Simulation summary

Q: What does r2SCAN+U give for Ni₅O₈ (R3̄m) (temperature: 300) (remark: without scattering by spins)?
A: The lattice thermal conductivity in its best direction at 300 K by the Boltzmann equation in r2SCAN+U is 39.04 W/(m K), the mean lattice thermal conductivity with one isotope of each element at 300 K by the Boltzmann equation in r2SCAN+U is 31.36 W/(m K), the lattice thermal conductivity along a at 300 K by the Boltzmann equation in r2SCAN+U is 39.04 W/(m K), the lattice thermal conductivity along b at 300 K by the Boltzmann equation in r2SCAN+U is 39.04 W/(m K) and the lattice thermal conductivity along c at 300 K by the Boltzmann equation in r2SCAN+U is 12.63 W/(m K).

Q: What does r2SCAN+U give for Fe₂Ga₂As₂O₉ (Pbam) (temperature: 300) (remark: without scattering by spins)?
A: The lattice thermal conductivity in its best direction at 300 K by the Boltzmann equation in r2SCAN+U is 8.56 W/(m K), the mean lattice thermal conductivity with one isotope of each element at 300 K by the Boltzmann equation in r2SCAN+U is 6.64 W/(m K), the lattice thermal conductivity along a at 300 K by the Boltzmann equation in r2SCAN+U is 4.65 W/(m K), the lattice thermal conductivity along b at 300 K by the Boltzmann equation in r2SCAN+U is 6.50 W/(m K) and the lattice thermal conductivity along c at 300 K by the Boltzmann equation in r2SCAN+U is 8.56 W/(m K).

Task: estimate the r2SCAN+U result for sodium cuprate(III) (C2/m) (temperature: 300).
Answer: lattice thermal conductivity in its best direction at 300 K by the Boltzmann equation in r2SCAN+U 41.26 W/(m K), mean lattice thermal conductivity with one isotope of each element at 300 K by the Boltzmann equation in r2SCAN+U 19.23 W/(m K), share of the heat-carrying phonons' scattering that is by four-phonon collisions at 300 K by the Boltzmann equation in r2SCAN+U 13.2 %, free path beyond which half of the heat is carried at 300 K by the Boltzmann equation in r2SCAN+U 25.9 nm, lattice thermal conductivity along a at 300 K by the Boltzmann equation in r2SCAN+U 6.09 W/(m K) and lattice thermal conductivity along b at 300 K by the Boltzmann equation in r2SCAN+U 41.26 W/(m K)

Task: estimate the r2SCAN+U result for Gd7Mo7O30 (R-3) (temperature: 300) (remark: without scattering by spins).
Answer: lattice thermal conductivity in its best direction at 300 K by the Boltzmann equation in r2SCAN+U 1.63 W/(m K), mean lattice thermal conductivity with one isotope of each element at 300 K by the Boltzmann equation in r2SCAN+U 1.63 W/(m K), lattice thermal conductivity along a at 300 K by the Boltzmann equation in r2SCAN+U 1.63 W/(m K), lattice thermal conductivity along b at 300 K by the Boltzmann equation in r2SCAN+U 1.63 W/(m K) and lattice thermal conductivity along c at 300 K by the Boltzmann equation in r2SCAN+U 1.62 W/(m K)

Task: estimate the r2SCAN+U result for KCuO2 (Immm) (temperature: 300).
Answer: lattice thermal conductivity in its best direction at 300 K by the Boltzmann equation in r2SCAN+U 12.51 W/(m K), mean lattice thermal conductivity with one isotope of each element at 300 K by the Boltzmann equation in r2SCAN+U 5.99 W/(m K), share of the heat-carrying phonons' scattering that is by four-phonon collisions at 300 K by the Boltzmann equation in r2SCAN+U 14.2 %, free path beyond which half of the heat is carried at 300 K by the Boltzmann equation in r2SCAN+U 7.6 nm, lattice thermal conductivity along a at 300 K by the Boltzmann equation in r2SCAN+U 2.07 W/(m K) and lattice thermal conductivity along b at 300 K by the Boltzmann equation in r2SCAN+U 3.19 W/(m K)

Q: What does r2SCAN+U give for RaNiO₃ (P6₃/mmc) (temperature: 300)?
A: The lattice thermal conductivity in its best direction at 300 K by the Boltzmann equation in r2SCAN+U is 55.28 W/(m K), the mean lattice thermal conductivity with one isotope of each element at 300 K by the Boltzmann equation in r2SCAN+U is 22.46 W/(m K), the share of the heat-carrying phonons' scattering that is by four-phonon collisions at 300 K by the Boltzmann equation in r2SCAN+U is 11.8 %, the free path beyond which half of the heat is carried at 300 K by the Boltzmann equation in r2SCAN+U is 38.3 nm, the lattice thermal conductivity along a at 300 K by the Boltzmann equation in r2SCAN+U is 3.29 W/(m K) and the lattice thermal conductivity along b at 300 K by the Boltzmann equation in r2SCAN+U is 3.29 W/(m K).

Task: estimate the r2SCAN+U result for Ni₂Cr₂Ge₂O₉ (P3̄c1) (temperature: 300) (remark: without scattering by spins).
Answer: lattice thermal conductivity in its best direction at 300 K by the Boltzmann equation in r2SCAN+U 23.79 W/(m K), mean lattice thermal conductivity with one isotope of each element at 300 K by the Boltzmann equation in r2SCAN+U 22.79 W/(m K), lattice thermal conductivity along a at 300 K by the Boltzmann equation in r2SCAN+U 21.53 W/(m K), lattice thermal conductivity along b at 300 K by the Boltzmann equation in r2SCAN+U 21.53 W/(m K) and lattice thermal conductivity along c at 300 K by the Boltzmann equation in r2SCAN+U 23.79 W/(m K)

Q: What does r2SCAN+U give for CuMnPt₂O₆ (Cmmm) (temperature: 300) (remark: without scattering by spins)?
A: The lattice thermal conductivity in its best direction at 300 K by the Boltzmann equation in r2SCAN+U is 32.65 W/(m K), the mean lattice thermal conductivity with one isotope of each element at 300 K by the Boltzmann equation in r2SCAN+U is 23.12 W/(m K), the lattice thermal conductivity along a at 300 K by the Boltzmann equation in r2SCAN+U is 21.12 W/(m K), the lattice thermal conductivity along b at 300 K by the Boltzmann equation in r2SCAN+U is 14.91 W/(m K) and the lattice thermal conductivity along c at 300 K by the Boltzmann equation in r2SCAN+U is 32.65 W/(m K).

Task: estimate the r2SCAN+U result for AgPb2Zn2GaW2O12 (I41/acd) (temperature: 300).
Answer: lattice thermal conductivity in its best direction at 300 K by the Boltzmann equation in r2SCAN+U 1.16 W/(m K), mean lattice thermal conductivity with one isotope of each element at 300 K by the Boltzmann equation in r2SCAN+U 1.15 W/(m K), share of the heat-carrying phonons' scattering that is by four-phonon collisions at 300 K by the Boltzmann equation in r2SCAN+U 20.6 %, free path beyond which half of the heat is carried at 300 K by the Boltzmann equation in r2SCAN+U 4.5 nm, lattice thermal conductivity along a at 300 K by the Boltzmann equation in r2SCAN+U 1.16 W/(m K) and lattice thermal conductivity along b at 300 K by the Boltzmann equation in r2SCAN+U 1.16 W/(m K)

Q: What does r2SCAN+U give for Tl₄TiSnO₆ (P2₁/m) (temperature: 300)?
A: The lattice thermal conductivity in its best direction at 300 K by the Boltzmann equation in r2SCAN+U is 1.33 W/(m K), the mean lattice thermal conductivity with one isotope of each element at 300 K by the Boltzmann equation in r2SCAN+U is 0.90 W/(m K), the share of the heat-carrying phonons' scattering that is by four-phonon collisions at 300 K by the Boltzmann equation in r2SCAN+U is 17.6 %, the free path beyond which half of the heat is carried at 300 K by the Boltzmann equation in r2SCAN+U is 4.9 nm, the lattice thermal conductivity along a at 300 K by the Boltzmann equation in r2SCAN+U is 0.62 W/(m K) and the lattice thermal conductivity along b at 300 K by the Boltzmann equation in r2SCAN+U is 1.33 W/(m K).

Q: What does r2SCAN+U+rVV10 give for CoBO₃ (R3̄c) (temperature: 300)?
A: The lattice thermal conductivity in its best direction at 300 K by the Boltzmann equation in r2SCAN+U is 78.14 W/(m K), the mean lattice thermal conductivity with one isotope of each element at 300 K by the Boltzmann equation in r2SCAN+U is 76.65 W/(m K), the share of the heat-carrying phonons' scattering that is by four-phonon collisions at 300 K by the Boltzmann equation in r2SCAN+U is 2.0 %, the free path beyond which half of the heat is carried at 300 K by the Boltzmann equation in r2SCAN+U is 138.8 nm, the lattice thermal conductivity along a at 300 K by the Boltzmann equation in r2SCAN+U is 78.14 W/(m K) and the lattice thermal conductivity along b at 300 K by the Boltzmann equation in r2SCAN+U is 78.14 W/(m K).

Task: estimate the r2SCAN+U result for MgVO₂ (R3̄m) (temperature: 300, grain: 20) (remark: without scattering by spins).
Answer: lattice thermal conductivity in its best direction at 300 K by the Boltzmann equation in r2SCAN+U 40.47 W/(m K), mean lattice thermal conductivity with one isotope of each element at 300 K by the Boltzmann equation in r2SCAN+U 39.14 W/(m K), lattice thermal conductivity along a at 300 K by the Boltzmann equation in r2SCAN+U 40.47 W/(m K), lattice thermal conductivity along b at 300 K by the Boltzmann equation in r2SCAN+U 40.47 W/(m K) and lattice thermal conductivity along c at 300 K by the Boltzmann equation in r2SCAN+U 30.72 W/(m K)

Q: What does r2SCAN+U give for PtHfTiO₆ (P312) (temperature: 300)?
A: The lattice thermal conductivity in its best direction at 300 K by the Boltzmann equation in r2SCAN+U is 11.88 W/(m K), the mean lattice thermal conductivity with one isotope of each element at 300 K by the Boltzmann equation in r2SCAN+U is 11.60 W/(m K), the share of the heat-carrying phonons' scattering that is by four-phonon collisions at 300 K by the Boltzmann equation in r2SCAN+U is 5.0 %, the free path beyond which half of the heat is carried at 300 K by the Boltzmann equation in r2SCAN+U is 70.4 nm, the lattice thermal conductivity along a at 300 K by the Boltzmann equation in r2SCAN+U is 11.37 W/(m K) and the lattice thermal conductivity along b at 300 K by the Boltzmann equation in r2SCAN+U is 11.37 W/(m K).

Task: estimate the r2SCAN+U result for NiGe(BO₃)₂ (R3̄) (temperature: 300) (remark: without scattering by spins).
Answer: lattice thermal conductivity in its best direction at 300 K by the Boltzmann equation in r2SCAN+U 23.16 W/(m K), mean lattice thermal conductivity with one isotope of each element at 300 K by the Boltzmann equation in r2SCAN+U 21.87 W/(m K), lattice thermal conductivity along a at 300 K by the Boltzmann equation in r2SCAN+U 23.16 W/(m K), lattice thermal conductivity along b at 300 K by the Boltzmann equation in r2SCAN+U 23.16 W/(m K) and lattice thermal conductivity along c at 300 K by the Boltzmann equation in r2SCAN+U 17.05 W/(m K)

Q: What does r2SCAN+U give for Nb2V4O9 (P-3c1) (temperature: 300, grain: 50) (remark: without scattering by spins)?
A: The lattice thermal conductivity in its best direction at 300 K by the Boltzmann equation in r2SCAN+U is 8.97 W/(m K), the mean lattice thermal conductivity with one isotope of each element at 300 K by the Boltzmann equation in r2SCAN+U is 8.80 W/(m K), the lattice thermal conductivity along a at 300 K by the Boltzmann equation in r2SCAN+U is 8.97 W/(m K), the lattice thermal conductivity along b at 300 K by the Boltzmann equation in r2SCAN+U is 8.97 W/(m K) and the lattice thermal conductivity along c at 300 K by the Boltzmann equation in r2SCAN+U is 8.25 W/(m K).

Q: What does r2SCAN+U give for Rb₂Ni₂(SO₄)₃ (P2₁3) (temperature: 300) (remark: without scattering by spins)?
A: The lattice thermal conductivity in its best direction at 300 K by the Boltzmann equation in r2SCAN+U is 1.26 W/(m K), the mean lattice thermal conductivity with one isotope of each element at 300 K by the Boltzmann equation in r2SCAN+U is 1.27 W/(m K), the lattice thermal conductivity along a at 300 K by the Boltzmann equation in r2SCAN+U is 1.26 W/(m K), the lattice thermal conductivity along b at 300 K by the Boltzmann equation in r2SCAN+U is 1.26 W/(m K) and the lattice thermal conductivity along c at 300 K by the Boltzmann equation in r2SCAN+U is 1.26 W/(m K).

Task: estimate the r2SCAN+U result for WBO4 (I41/amd) (temperature: 300) (remark: without scattering by spins).
Answer: lattice thermal conductivity in its best direction at 300 K by the Boltzmann equation in r2SCAN+U 57.95 W/(m K), mean lattice thermal conductivity with one isotope of each element at 300 K by the Boltzmann equation in r2SCAN+U 46.27 W/(m K), lattice thermal conductivity along a at 300 K by the Boltzmann equation in r2SCAN+U 39.42 W/(m K), lattice thermal conductivity along b at 300 K by the Boltzmann equation in r2SCAN+U 39.42 W/(m K) and lattice thermal conductivity along c at 300 K by the Boltzmann equation in r2SCAN+U 57.95 W/(m K)

Task: estimate the r2SCAN+U result for Pt₂VO₆ (C2/m) (temperature: 300, grain: 50) (remark: without scattering by spins).
Answer: lattice thermal conductivity in its best direction at 300 K by the Boltzmann equation in r2SCAN+U 34.05 W/(m K), mean lattice thermal conductivity with one isotope of each element at 300 K by the Boltzmann equation in r2SCAN+U 26.52 W/(m K), lattice thermal conductivity along a at 300 K by the Boltzmann equation in r2SCAN+U 22.94 W/(m K), lattice thermal conductivity along b at 300 K by the Boltzmann equation in r2SCAN+U 34.05 W/(m K) and lattice thermal conductivity along c at 300 K by the Boltzmann equation in r2SCAN+U 22.34 W/(m K)

Task: estimate the r2SCAN+U result for CoCr(BO3)2 (R-3) (temperature: 300) (remark: without scattering by spins).
Answer: lattice thermal conductivity in its best direction at 300 K by the Boltzmann equation in r2SCAN+U 49.67 W/(m K), mean lattice thermal conductivity with one isotope of each element at 300 K by the Boltzmann equation in r2SCAN+U 48.02 W/(m K), lattice thermal conductivity along a at 300 K by the Boltzmann equation in r2SCAN+U 49.67 W/(m K), lattice thermal conductivity along b at 300 K by the Boltzmann equation in r2SCAN+U 49.67 W/(m K) and lattice thermal conductivity along c at 300 K by the Boltzmann equation in r2SCAN+U 42.71 W/(m K)

Task: estimate the r2SCAN+U result for NiRu(BO₃)₂ (R3̄) (temperature: 300) (remark: without scattering by spins).
Answer: lattice thermal conductivity in its best direction at 300 K by the Boltzmann equation in r2SCAN+U 19.86 W/(m K), mean lattice thermal conductivity with one isotope of each element at 300 K by the Boltzmann equation in r2SCAN+U 18.58 W/(m K), lattice thermal conductivity along a at 300 K by the Boltzmann equation in r2SCAN+U 19.86 W/(m K), lattice thermal conductivity along b at 300 K by the Boltzmann equation in r2SCAN+U 19.86 W/(m K) and lattice thermal conductivity along c at 300 K by the Boltzmann equation in r2SCAN+U 14.61 W/(m K)

Q: What does r2SCAN+U give for MgNi3O7 (R-3) (temperature: 300)?
A: The lattice thermal conductivity in its best direction at 300 K by the Boltzmann equation in r2SCAN+U is 47.41 W/(m K), the mean lattice thermal conductivity with one isotope of each element at 300 K by the Boltzmann equation in r2SCAN+U is 34.44 W/(m K), the share of the heat-carrying phonons' scattering that is by four-phonon collisions at 300 K by the Boltzmann equation in r2SCAN+U is 3.0 %, the free path beyond which half of the heat is carried at 300 K by the Boltzmann equation in r2SCAN+U is 162.3 nm, the lattice thermal conductivity along a at 300 K by the Boltzmann equation in r2SCAN+U is 47.41 W/(m K) and the lattice thermal conductivity along b at 300 K by the Boltzmann equation in r2SCAN+U is 47.41 W/(m K).

Task: estimate the r2SCAN+U result for CuBe₂AlO₄ (P3̄m1) (temperature: 300, grain: 20).
Answer: lattice thermal conductivity in its best direction at 300 K by the Boltzmann equation in r2SCAN+U 100.71 W/(m K), mean lattice thermal conductivity with one isotope of each element at 300 K by the Boltzmann equation in r2SCAN+U 87.55 W/(m K), share of the heat-carrying phonons' scattering that is by four-phonon collisions at 300 K by the Boltzmann equation in r2SCAN+U 6.4 %, free path beyond which half of the heat is carried at 300 K by the Boltzmann equation in r2SCAN+U 52.6 nm, lattice thermal conductivity along a at 300 K by the Boltzmann equation in r2SCAN+U 100.71 W/(m K) and lattice thermal conductivity along b at 300 K by the Boltzmann equation in r2SCAN+U 100.71 W/(m K)

Q: What does r2SCAN+U give for Ag₂Ni₃Mn₃FePt(AsO₄)₂(PO₄)₄ (C2) (temperature: 300) (remark: without scattering by spins)?
A: The lattice thermal conductivity in its best direction at 300 K by the Boltzmann equation in r2SCAN+U is 1.37 W/(m K), the mean lattice thermal conductivity with one isotope of each element at 300 K by the Boltzmann equation in r2SCAN+U is 1.24 W/(m K), the lattice thermal conductivity along a at 300 K by the Boltzmann equation in r2SCAN+U is 1.36 W/(m K), the lattice thermal conductivity along b at 300 K by the Boltzmann equation in r2SCAN+U is 1.09 W/(m K) and the lattice thermal conductivity along c at 300 K by the Boltzmann equation in r2SCAN+U is 1.26 W/(m K).

Task: estimate the r2SCAN+U result for RbNi₂CoO₆ (C2/m) (temperature: 300).
Answer: lattice thermal conductivity in its best direction at 300 K by the Boltzmann equation in r2SCAN+U 67.87 W/(m K), mean lattice thermal conductivity with one isotope of each element at 300 K by the Boltzmann equation in r2SCAN+U 47.15 W/(m K), share of the heat-carrying phonons' scattering that is by four-phonon collisions at 300 K by the Boltzmann equation in r2SCAN+U 7.2 %, free path beyond which half of the heat is carried at 300 K by the Boltzmann equation in r2SCAN+U 49.9 nm, lattice thermal conductivity along a at 300 K by the Boltzmann equation in r2SCAN+U 67.87 W/(m K) and lattice thermal conductivity along b at 300 K by the Boltzmann equation in r2SCAN+U 59.37 W/(m K)

Q: What does r2SCAN+U give for KCoMn2O6 (P-31m) (temperature: 300) (remark: without scattering by spins)?
A: The lattice thermal conductivity in its best direction at 300 K by the Boltzmann equation in r2SCAN+U is 35.30 W/(m K), the mean lattice thermal conductivity with one isotope of each element at 300 K by the Boltzmann equation in r2SCAN+U is 24.28 W/(m K), the lattice thermal conductivity along a at 300 K by the Boltzmann equation in r2SCAN+U is 35.30 W/(m K), the lattice thermal conductivity along b at 300 K by the Boltzmann equation in r2SCAN+U is 35.30 W/(m K) and the lattice thermal conductivity along c at 300 K by the Boltzmann equation in r2SCAN+U is 2.02 W/(m K).

Q: What does r2SCAN+U give for Cs3NiO3 (P-1) (temperature: 300) (remark: without scattering by spins)?
A: The lattice thermal conductivity in its best direction at 300 K by the Boltzmann equation in r2SCAN+U is 0.77 W/(m K), the mean lattice thermal conductivity with one isotope of each element at 300 K by the Boltzmann equation in r2SCAN+U is 0.66 W/(m K), the lattice thermal conductivity along a at 300 K by the Boltzmann equation in r2SCAN+U is 0.62 W/(m K), the lattice thermal conductivity along b at 300 K by the Boltzmann equation in r2SCAN+U is 0.76 W/(m K) and the lattice thermal conductivity along c at 300 K by the Boltzmann equation in r2SCAN+U is 0.66 W/(m K).

Task: estimate the r2SCAN+U result for KFePtO₄ (P2₁/m) (temperature: 300) (remark: without scattering by spins).
Answer: lattice thermal conductivity in its best direction at 300 K by the Boltzmann equation in r2SCAN+U 14.87 W/(m K), mean lattice thermal conductivity with one isotope of each element at 300 K by the Boltzmann equation in r2SCAN+U 8.59 W/(m K), lattice thermal conductivity along a at 300 K by the Boltzmann equation in r2SCAN+U 8.04 W/(m K), lattice thermal conductivity along b at 300 K by the Boltzmann equation in r2SCAN+U 14.87 W/(m K) and lattice thermal conductivity along c at 300 K by the Boltzmann equation in r2SCAN+U 3.01 W/(m K)

Q: What does r2SCAN+U give for RbCuO₂ (Cmcm) (temperature: 300)?
A: The lattice thermal conductivity in its best direction at 300 K by the Boltzmann equation in r2SCAN+U is 12.64 W/(m K), the mean lattice thermal conductivity with one isotope of each element at 300 K by the Boltzmann equation in r2SCAN+U is 5.61 W/(m K), the share of the heat-carrying phonons' scattering that is by four-phonon collisions at 300 K by the Boltzmann equation in r2SCAN+U is 17.0 %, the free path beyond which half of the heat is carried at 300 K by the Boltzmann equation in r2SCAN+U is 9.2 nm, the lattice thermal conductivity along a at 300 K by the Boltzmann equation in r2SCAN+U is 1.56 W/(m K) and the lattice thermal conductivity along b at 300 K by the Boltzmann equation in r2SCAN+U is 2.35 W/(m K).

Task: estimate the r2SCAN+U result for Mg₃VO₄ (I4/mmm) (temperature: 300) (remark: without scattering by spins).
Answer: lattice thermal conductivity in its best direction at 300 K by the Boltzmann equation in r2SCAN+U 41.74 W/(m K), mean lattice thermal conductivity with one isotope of each element at 300 K by the Boltzmann equation in r2SCAN+U 42.29 W/(m K), lattice thermal conductivity along a at 300 K by the Boltzmann equation in r2SCAN+U 41.74 W/(m K), lattice thermal conductivity along b at 300 K by the Boltzmann equation in r2SCAN+U 41.74 W/(m K) and lattice thermal conductivity along c at 300 K by the Boltzmann equation in r2SCAN+U 37.69 W/(m K)

Q: What does r2SCAN+U give for Cu₃MoO₆ (Pa3̄) (temperature: 300) (remark: without scattering by spins)?
A: The lattice thermal conductivity in its best direction at 300 K by the Boltzmann equation in r2SCAN+U is 1.55 W/(m K), the mean lattice thermal conductivity with one isotope of each element at 300 K by the Boltzmann equation in r2SCAN+U is 1.56 W/(m K), the lattice thermal conductivity along a at 300 K by the Boltzmann equation in r2SCAN+U is 1.55 W/(m K), the lattice thermal conductivity along b at 300 K by the Boltzmann equation in r2SCAN+U is 1.55 W/(m K) and the lattice thermal conductivity along c at 300 K by the Boltzmann equation in r2SCAN+U is 1.55 W/(m K).

Q: What does r2SCAN+U give for Cu₃Ta₇O₁₉ (C2) (temperature: 300)?
A: The lattice thermal conductivity in its best direction at 300 K by the Boltzmann equation in r2SCAN+U is 2.60 W/(m K), the mean lattice thermal conductivity with one isotope of each element at 300 K by the Boltzmann equation in r2SCAN+U is 2.38 W/(m K), the share of the heat-carrying phonons' scattering that is by four-phonon collisions at 300 K by the Boltzmann equation in r2SCAN+U is 17.1 %, the free path beyond which half of the heat is carried at 300 K by the Boltzmann equation in r2SCAN+U is 4.1 nm, the lattice thermal conductivity along a at 300 K by the Boltzmann equation in r2SCAN+U is 2.37 W/(m K) and the lattice thermal conductivity along b at 300 K by the Boltzmann equation in r2SCAN+U is 2.31 W/(m K).

Q: What does r2SCAN+U give for Pt₂TiO₆ (P3̄1m) (temperature: 300)?
A: The lattice thermal conductivity in its best direction at 300 K by the Boltzmann equation in r2SCAN+U is 33.11 W/(m K), the mean lattice thermal conductivity with one isotope of each element at 300 K by the Boltzmann equation in r2SCAN+U is 29.40 W/(m K), the share of the heat-carrying phonons' scattering that is by four-phonon collisions at 300 K by the Boltzmann equation in r2SCAN+U is 2.6 %, the free path beyond which half of the heat is carried at 300 K by the Boltzmann equation in r2SCAN+U is 67.8 nm, the lattice thermal conductivity along a at 300 K by the Boltzmann equation in r2SCAN+U is 33.11 W/(m K) and the lattice thermal conductivity along b at 300 K by the Boltzmann equation in r2SCAN+U is 33.11 W/(m K).